Relaxed structures from a DFT study of the reaction WOCl4* → WCl4* + O* on Si-terminated tetragonal WSi2(112) precovered with 7.2 H per nm²

They can include metastable forms and reference structures, such as a clean host or a free molecule. Learned potentials proposed many of the starting structures, and made any amorphous part.

A slab (H9Si60W24), relaxed in rev-vdW-DF2 with the first 48 atoms held:
93
Lattice="12.8777 0 0 -3.2607 9.6582 0 0 0 27.5" pbc="T T F"
Si 3.079 3.092 6
Si 9.518 3.092 6
Si -0.154 6.311 6
Si 6.285 6.311 6
Si 3.051 9.531 6
Si 9.49 9.531 6
Si 5.51 2.3 6.67
Si 11.949 2.3 6.67
Si 2.276 5.519 6.67
Si 8.715 5.519 6.67
Si -0.957 8.739 6.67
Si 5.482 8.739 6.67
W 1.479 1.485 7.322
W 7.918 1.485 7.322
W 4.685 4.705 7.322
W 11.124 4.705 7.322
W 1.451 7.924 7.322
W 7.89 7.924 7.322
Si 3.887 0.671 7.973
Si 10.326 0.671 7.973
Si 0.654 3.89 7.973
Si 7.093 3.89 7.973
Si 3.86 7.109 7.973
Si 10.299 7.109 7.973
Si 3.085 3.098 8.643
Si 9.524 3.098 8.643
Si -0.148 6.317 8.643
Si 6.29 6.317 8.643
Si 3.057 9.537 8.643
Si 9.496 9.537 8.643
W 5.493 2.283 9.294
W 11.932 2.283 9.294
W 2.26 5.503 9.294
W 8.699 5.503 9.294
W -0.973 8.722 9.294
W 5.465 8.722 9.294
Si 1.462 1.468 9.946
Si 7.901 1.468 9.946
Si 4.668 4.688 9.946
Si 11.107 4.688 9.946
Si 1.435 7.907 9.946
Si 7.874 7.907 9.946
Si 3.893 0.676 10.616
Si 10.332 0.676 10.616
Si 0.66 3.896 10.616
Si 7.099 3.896 10.616
Si 3.866 7.115 10.616
Si 10.304 7.115 10.616
W 3.092 3.084 11.274
W 9.501 3.108 11.279
W -0.165 6.323 11.271
W 6.277 6.306 11.296
W 3.042 9.523 11.292
W 9.505 9.524 11.283
Si 2.281 5.508 11.842
Si 5.507 2.288 11.885
Si 11.939 2.307 11.871
Si 8.712 5.508 11.894
Si -0.964 8.728 11.886
Si 5.477 8.727 11.893
Si 1.447 1.474 12.777
Si 7.902 1.48 12.755
Si 4.675 4.696 12.783
Si 11.084 4.683 12.821
Si 1.417 7.926 12.783
Si 7.858 7.929 12.757
W 10.341 0.698 13.132
W 3.905 0.686 13.228
W 0.667 3.903 13.168
W 7.118 3.895 13.228
W 10.305 7.133 13.234
W 3.885 7.125 13.289
Si 3.04 3.098 13.861
Si 9.483 3.065 13.888
Si 6.254 6.34 13.896
Si -0.227 6.351 13.871
Si 3.02 9.55 13.882
Si 9.403 9.554 13.887
Si 2.095 5.661 14.274
Si 5.363 2.52 14.502
Si 11.848 2.468 14.492
Si 8.554 5.732 14.51
Si -1.134 8.986 14.497
Si 5.362 9.068 14.527
H 3.667 0.536 14.957
H 6.855 3.782 14.957
H 10.019 7.009 14.958
H 3.678 7.168 15.034
H 5.337 2.413 15.997
H 11.851 2.417 15.999
H 8.577 5.585 16.002
H -1.136 8.867 15.992
H 5.334 8.963 16.029
